DFT results

We ran HSE06 hybrid DFT on CsKTeF₆ [#149] and found that its theoretical smallest direct gap is 5.410 eV and its median energy of the optical transitions is 11.96 eV.
When Mg3MoO6 [R3] is calculated with B1WC, the volume is 10.3 Å³ per atom.
We ran r2SCAN meta-GGA on NbRu₂Mg [#225] and found that its elastic constant C44 is 87.41 GPa, its Poisson's ratio (Hill average) is 0.308, its longitudinal speed of sound in a polycrystal is 6.057 km/s, its transverse speed of sound in a polycrystal is 3.192 km/s and its elastic Debye temperature is 429.6 K.
We ran DFT (PBEsol) on Sn₅Pb₄Si₃ [#156] (biaxially strained by +3% in the (112̄0) plane) and found that its density of states within about 0.4 eV of the Fermi level is 0.300 states/eV per atom, its energy relative to the unstrained cell is 14.12 meV/atom and its mean in-plane stress, positive in tension is 2.216 GPa.
We ran DFT (PBEsol) on ScAl₃B₂N₆ [#156] (pressurized to 10 GPa) and found that its hole mass (harmonic mean over directions) is 0.890 m_e.
When Sc₂IrCoGa₄ [#38] is calculated with PBEsol+DMFT, the largest lasting moment of a d shell in the paramagnet is 0.209 μB, the largest instantaneous moment of a d shell is 1.406 μB and the mass enhancement of the quasiparticles is 1.137.
When Ba3Ni2Ge4O14 [C2] is calculated with PBE+U, the formation energy is -2.27 eV per atom.
We ran HSE06+D3 on C₁₆H₂Br₂F₁₀N₄ [#2] (pressurized to 2 GPa) and found that its theoretical band gap is 2.72 eV.
We ran r2SCAN meta-GGA on Ga₂AlB₂P₅ [#160] and found that its hole mass (harmonic mean over directions) is 0.364 m_e.
When Hf2VW3 [P4/mmm] (on the lattice of Ta2VW3) is calculated with HSE06 hybrid DFT, the theoretical band gap is 0.00 eV.
When TlSnSbBr₆ [#149] is calculated with HSE06 hybrid DFT, the lattice constant a is 7.485 Å, the lattice constant c is 7.303 Å, the density is 4.331 g/cm³, the mean distance to the nearest neighbour is 2.897 Å, the shortest distance from Sb to its first shell of neighbours is 2.813 Å and the longest distance from Sb to its first shell of neighbours is 2.813 Å.
We ran evGW0@r2SCAN on Ge₄SeTe₃ [#6] (+1.6% [100] uniaxial strain) and found that its theoretical band gap is 0.17 eV.
We ran PET-OMat-S (machine-learned potential) on HfZr3O8 [I-42m] (-0.75% biaxial strain in the (100) plane) and found that its volume is 11.3 Å³ per atom.
We ran DFT (PBEsol) on MoRuFe₂ [#123] (remark: not the ground state) and found that its density of states within about 0.2 eV of the Fermi level is 1.171 states/eV per atom, its mean Fermi velocity is 3.368 10⁵ m/s, its spin polarisation near the Fermi level is -30.54 %, its largest spin moment on one atom is 0.747 μB, its magnetocrystalline anisotropy (positive for an easy axis) is -0.022 meV/atom and its magnetocrystalline anisotropy per volume (positive for an easy axis) is -0.287 MJ/m³.
When Cs2PdF3Br [Amm2] is calculated with vdW-DF2 (remark: doubtful: it relaxed to a cell whose proportions differ from the given one's by over 8%), the electron effective mass is 1.66 electron masses.
We ran EAM (force field) on Co₂PtNi [#123] (biaxially strained by -1.6% in the (001) plane) and found that its volume is 11.6 Å³ per atom.
We ran AM05 on MnFe3N4 [P-43m] and found that its density of states within about 0.2 eV of the Fermi level is 0.952 states/eV per atom, its spin polarisation near the Fermi level is -4.75 % and its largest spin moment on one atom is 0.184 μB.
When Ba₈InN₄ [#166] is calculated with DFT (PBEsol) (remark: doubtful: the average over energy may be far from the value at the Fermi level itself, and can even change the other way), the density of states within about 0.4 eV of the Fermi level is 0.598 states/eV per atom.
When Fe₂Pt₂MnNi₂ [#12] is calculated with DFT (PBEsol), the mean distance from the Mn site to its 12 nearest neighbours is 2.600 Å.
We ran GW (G₀W₀@PBE) on RbCl3 [R-3m] and found that its theoretical smallest direct gap is 6.219 eV.
When wurtzite magnesium sulfide (wurtzite starting geometry) is calculated with r2SCAN meta-GGA, the elastic constant C33 is 89.08 GPa, the elastic constant C44 is 20.18 GPa, the energy relative to the P63mc structure is -7.89 meV/atom, the Poisson's ratio (Hill average) is 0.344, the longitudinal speed of sound in a polycrystal is 6.556 km/s and the transverse speed of sound in a polycrystal is 3.195 km/s.
When Zr₃NbAl₂C₂ [#164] (P3̄m1 ordered phase, 17% dissimilar pairs) is calculated with r2SCAN meta-GGA, the density is 5.569 g/cm³, the mean distance to the nearest neighbour is 2.439 Å, the lattice constant a is 3.260 Å and the lattice constant c is 28.81 Å.
When VCoNi₂Si₈ [#166] (pressurized to 6 GPa) is calculated with HSE06 hybrid DFT, the volume is 12.8 Å³ per atom.
We ran HSE06+D3 on SbAs₃Se₆ [#11] (-0.8% [100] uniaxial strain) and found that its volume is 25.3 Å³ per atom.